Computed values

[B3LYP-D4/C-PCM] the first transition state in the aqueous cleavage of the Si-C bond of SiF3-CH3 (a cluster model of a low-k organosilicate) by OH⁻, 2 further explicit waters, etchant at 1 mol/L, associative path; at this point: Si-O forms and H transfer: Si-C distance (bond to the leaving group) = 1.820 Å, magnitude of the imaginary frequency = 58 cm-1, Si-O distance (forming bond) = 2.970 Å, angle between the forming bond and the bond to the leaving group = 81 degrees
[ωB97X-D3(BJ)] transition state of the gas-phase ligand exchange Ru(C2H5)Cp(CO)2 + SiCl4 → RuCpCl(CO)2 + SiCl3CH2CH3, singlet path: Si-C distance (forming bond) = 1.88 Å, Si-C Mayer bond order (forming bond) = 1.03
[ωB97X-D3(BJ)] activated complex through which Pt(CH2CHCH2)2 and SiH2Cl2 exchange ligands in the gas phase to form Pt(CH2CHCH2)Cl and SiH2ClCH2CHCH2, singlet path, step 2 of 2: Si-C distance (bond that the reaction forms) = 2.21 Å, Si-C Mayer bond order (bond that the reaction forms) = 0.60
[B3LYP-D4/C-PCM] intermediate in the aqueous oxidation of the Si-C bond of Si(OH)3-CH2SiH3 (a cluster model of SiC or SiCO) by H2O2 with F⁻, 3 further explicit waters, etchant at 1 mol/L, its parts already together, multistep oxidation; at this point: adduct: Si-C distance (bond to the leaving group) = 1.879 Å
[B3LYP-D4/C-PCM] second transition state in the aqueous cleavage of the Si-C bond of Si(OH)3-CH(SiH3)2 (a cluster model of SiC or SiCO) by acid hydrolysis with H3O⁺, 3 further explicit waters, etchant at 1 mol/L, dissociative path; at this point: Si-C breaks: Si-C distance (bond to the leaving group) = 2.446 Å, magnitude of the imaginary frequency = 97 cm-1
[ωB97X-D3(BJ)] gaseous SiEt(OMe), name: ethyl(methoxo)silicon: Si-C distance (center to ligand) = 1.893 Å, Si-O distance = 1.655 Å, C-Si-O angle = 99 degrees
[ωB97X-D3(BJ)] reactant adduct in the vapor-phase ligand-exchange step SiH(CH3)3 + AlCl3 → SiHCl(CH3)2 + Al(CH3)Cl2, singlet: Si-C distance (bond that the reaction breaks) = 1.85 Å, Si-C Mayer bond order (bond that the reaction breaks) = 1.17, Al-Cl distance (bond that the reaction breaks) = 2.10 Å, Al-Cl Mayer bond order (bond that the reaction breaks) = 1.14, Si-Cl distance (bond that the reaction forms) = 3.64 Å, Si-Cl Mayer bond order (bond that the reaction forms) = 0.03
[ωB97X-D3(BJ)] gaseous SiMe(NC4H8)⁺, doublet, cation of: methyl(pyrrolidino)silicon: Si-C distance (center to ligand) = 1.852 Å, Si-N distance = 1.640 Å, C-Si-N angle = 119 degrees
[B3LYP-D4/C-PCM] intermediate in the aqueous cleavage of the Si-C bond of Si(OH)3-CH2CH2SiH3 (a cluster model of SiC or SiCO) by HF, 3 further explicit waters, etchant at 1 mol/L, associative path; at this point: adduct: Si-C distance (bond to the leaving group) = 1.888 Å, Si-F distance (new bond) = 1.782 Å, angle between the new bond and the bond to the leaving group = 90 degrees
[ωB97X-D3(BJ)] bimolecular gas-phase exchange SiH2Cl2 + Al(CH3)3 → SiHCl2CH3 + AlH(CH3)2: Si-C distance (new bond in the first product) = 1.85 Å, Si-C Mayer bond order (new bond in the first product) = 1.15, Hirshfeld charge on the Si in the first product = 0.36 e, Al-H distance (new bond in the second product) = 1.59 Å, Al-H Mayer bond order (new bond in the second product) = 0.94, Hirshfeld charge on the Al in the second product = 0.55 e
[ωB97X-D3(BJ)] gas-phase reaction SiCl(CH3)3 + Si(CH3)(OSiH3)3 → Si(CH3)4 + SiCl(OSiH3)3, second reactant: a molecular model of a methyl; surface modeled: a low-k organosilicate: Si-C distance (new bond in the first product) = 1.88 Å, Si-C Mayer bond order (new bond in the first product) = 1.12, Hirshfeld charge on the Si in the first product = 0.39 e, Si-Cl distance (new bond in the second product) = 2.06 Å, Si-Cl Mayer bond order (new bond in the second product) = 1.12, Hirshfeld charge on the Si at the reaction site in the second product = 0.57 e
[B3LYP-D4/C-PCM] intermediate in the aqueous cleavage of the Si-C bond of Si(CH2SiH3)(OH)2-CH2SiH3 (a cluster model of SiC or SiCO) by acid hydrolysis with H3O⁺, 3 further explicit waters, etchant at 1 mol/L, direct path with no adduct; at this point: with the bond whole: Si-C distance (bond to the leaving group) = 2.358 Å
[ωB97X-D3(BJ)] the transition state of the gas-phase reaction Ru(C2H5)Cp(CO)2 + Si(NH2)4 → Ru(NH2)Cp(CO)2 + Si(NH2)3(CH2CH3), singlet path; second reactant: a molecular model of an amino group; surface modeled: silicon nitride (remark: another of the model's groups binds in the highest saddle, which may lie too low): Si-C distance (forming bond) = 2.13 Å, Si-C Mayer bond order (forming bond) = 0.81
[ωB97X-D3(BJ)] gaseous SiMe(NMe2)2⁺, singlet, cation of: bis(dimethylamido)(methyl)silicon: Si-C distance (center to ligand) = 1.833 Å, Si-N distance (center to ligand) = 1.656 Å, smallest C-Si-N angle = 119 degrees, largest C-Si-N angle = 121 degrees, N-Si-N angle = 121 degrees
[ωB97X-D3(BJ)] gas-phase encounter complex of Al(CH3)3 and Si(OCH3)(OSiH3)3 leading to Al(CH3O)(CH3)2 and Si(CH3)(OSiH3)3, singlet; second reactant: a molecular model of a methoxy group; surface modeled: silica: Si-C distance (bond that the reaction forms) = 3.45 Å, Si-C Mayer bond order (bond that the reaction forms) = 0.04
[B3LYP-D4/C-PCM] intermediate in the aqueous cleavage of the Si-C bond of Si(OSiH3)(OH)2-CH3 (a cluster model of a low-k organosilicate) by HF, 3 further explicit waters, etchant at 1 mol/L, associative path; at this point: adduct: Si-C distance (bond to the leaving group) = 1.860 Å, Si-F distance (new bond) = 1.703 Å, angle between the new bond and the bond to the leaving group = 98 degrees